First-principles data

Rb4K2BiAs in P-6m2 was studied in r2SCAN+rVV10, where its electrons per atom (filled shells, Rb 4p) equals 6.0, its band centre from the valence band top (filled shells, Rb 4p) equals -12.33 eV, its electrons per atom (filled shells, K 3p) equals 6.0, its band centre from the valence band top (filled shells, K 3p) equals -14.81 eV, its electrons per atom (filled shells, Bi 6s) equals 1.8 and its band centre from the valence band top (filled shells, Bi 6s) equals -9.00 eV.

Within r2SCAN+rVV10, C22H28CuN2O10 in #2 is found to have an electrons per atom (filled shells, N 2p) of 2.9, a band centre from the valence band top (filled shells, N 2p) of -4.89 eV, an electrons per atom (filled shells, H 1s) of 0.6, a band centre from the valence band top (filled shells, H 1s) of -5.70 eV, an electrons per atom (filled shells, Cu 3d) of 9.2 and a band centre from the valence band top (filled shells, Cu 3d) of -1.98 eV.

Ag2CdSnTe3S in #8 was studied in r2SCAN+rVV10, where its electrons per atom (filled shells, Sn 5p) equals 2.1, its electrons per atom (filled shells, Te 5s) equals 1.8, its band centre from the valence band top (filled shells, Te 5s) equals -11.35 eV, its electrons per atom (filled shells, Te 5p) equals 4.6, its band centre from the valence band top (filled shells, Te 5p) equals -2.66 eV and its electrons per atom (filled shells, S 3p) equals 4.9.

the cerium neptunium oxide Ce2NpO6 in #164 was studied in r2SCAN+U, where its electrons per atom (filled shells, Np 5f) equals 3.7, its band centre from the valence band top (filled shells, Np 5f) equals -1.00 eV, its electrons per atom (filled shells, O 2p) equals 4.7 and its band centre from the valence band top (filled shells, O 2p) equals -3.07 eV.

the sodium rhodium iridium sulfide Na4Rh3IrS8 in #166 was studied in r2SCAN meta-GGA, where its electrons per atom (filled shells, Rh 4d) equals 7.8, its band centre from the valence band top (filled shells, Rh 4d) equals -2.52 eV, its electrons per atom (filled shells, Ir 5d) equals 7.6, its band centre from the valence band top (filled shells, Ir 5d) equals -2.56 eV, its electrons per atom (filled shells, S 3p) equals 4.7 and its band centre from the valence band top (filled shells, S 3p) equals -3.54 eV.

tetragonal spinel cadmium manganite was studied in r2SCAN+U, where its electrons per atom (filled shells, Cd 4d) equals 9.9, its band centre from the valence band top (filled shells, Cd 4d) equals -7.34 eV, its electrons per atom (filled shells, Mn 3d) equals 4.9, its band centre from the valence band top (filled shells, Mn 3d) equals -3.59 eV, its electrons per atom (filled shells, O 2p) equals 5.2 and its band centre from the valence band top (filled shells, O 2p) equals -3.41 eV.

Within r2SCAN+rVV10, K4HCl2F in #10 is found to have an electrons per atom (filled shells, F 2p) of 5.8 and a band centre from the valence band top (filled shells, F 2p) of -2.88 eV.

Within r2SCAN meta-GGA, Sc6RuIr5 in Cmmm is found to have an electrons per atom (filled shells, Sc 3d) of 1.9, a band centre from the Fermi level (filled shells, Sc 3d) of -2.60 eV, an electrons per atom (filled shells, Ru 4d) of 7.5, a band centre from the Fermi level (filled shells, Ru 4d) of -1.90 eV, an electrons per atom (filled shells, Ir 5d) of 8.1 and a band centre from the Fermi level (filled shells, Ir 5d) of -2.86 eV.

In3GaBr6 in Cmc21 was studied in r2SCAN+rVV10, where its electrons per atom (filled shells, Br 4p) equals 5.3 and its band centre from the valence band top (filled shells, Br 4p) equals -2.64 eV.

Within r2SCAN+rVV10, YbMg2Sb2 in P-3m1 is found to have an electrons per atom (filled shells, Yb 5d) of 1.7, an electrons per atom (filled shells, Yb 4f) of 13.9, a band centre from the Fermi level (filled shells, Yb 4f) of -0.18 eV, an electrons per atom (filled shells, Sb 5s) of 1.6, a band centre from the Fermi level (filled shells, Sb 5s) of -10.11 eV and an electrons per atom (filled shells, Sb 5p) of 4.5.

Within r2SCAN meta-GGA, intermetallic NdPtGa in #62 is found to have an electrons per atom (filled shells, Nd 5d) of 2.2, a band centre from the Fermi level (filled shells, Nd 5d) of -2.70 eV, an electrons per atom (filled shells, Pt 5d) of 8.9, a band centre from the Fermi level (filled shells, Pt 5d) of -3.55 eV, an electrons per atom (filled shells, Ga 4s) of 1.2 and a band centre from the Fermi level (filled shells, Ga 4s) of -6.62 eV.

Sr6CaSn3N2 in Cmmm was studied in r2SCAN meta-GGA, where its electrons per atom (filled shells, Sn 5s) equals 1.7, its band centre from the Fermi level (filled shells, Sn 5s) equals -6.79 eV, its electrons per atom (filled shells, Sn 5p) equals 3.8, its band centre from the Fermi level (filled shells, Sn 5p) equals -1.42 eV, its electrons per atom (filled shells, N 2p) equals 4.9 and its band centre from the Fermi level (filled shells, N 2p) equals -1.53 eV.

the magnesium zinc molybdenum nitride Mg2ZnMoN4 in #121 was studied in r2SCAN meta-GGA, where its electrons per atom (filled shells, Zn 3d) equals 9.9, its band centre from the valence band top (filled shells, Zn 3d) equals -5.41 eV, its electrons per atom (filled shells, Mo 4d) equals 3.8, its band centre from the valence band top (filled shells, Mo 4d) equals -3.50 eV, its electrons per atom (filled shells, N 2p) equals 4.5 and its band centre from the valence band top (filled shells, N 2p) equals -2.13 eV.

Within r2SCAN meta-GGA, intermetallic Pd4PtBi2 in #12 is found to have an electrons per atom (filled shells, Pd 4d) of 9.4, a band centre from the Fermi level (filled shells, Pd 4d) of -2.82 eV, an electrons per atom (filled shells, Pt 5d) of 9.1, a band centre from the Fermi level (filled shells, Pt 5d) of -2.94 eV, an electrons per atom (filled shells, Bi 6s) of 1.8 and a band centre from the Fermi level (filled shells, Bi 6s) of -11.35 eV.

Within r2SCAN meta-GGA, Nb4GaC2As in #187 is found to have an electrons per atom (filled shells, Nb 4d) of 4.1, a band centre from the Fermi level (filled shells, Nb 4d) of -3.48 eV, an electrons per atom (filled shells, Ga 4s) of 1.1, a band centre from the Fermi level (filled shells, Ga 4s) of -6.47 eV, an electrons per atom (filled shells, Ga 4p) of 2.1 and a band centre from the Fermi level (filled shells, Ga 4p) of -2.79 eV.

Within r2SCAN+U+rVV10, Pb2MnI6 in P-31m is found to have an electrons per atom (filled shells, Pb 6s) of 2.0, a band centre from the valence band top (filled shells, Pb 6s) of -6.91 eV, an electrons per atom (filled shells, Pb 6p) of 1.6, an electrons per atom (filled shells, Mn 3d) of 5.3, a band centre from the valence band top (filled shells, Mn 3d) of -3.91 eV and an electrons per atom (filled shells, I 5p) of 5.3.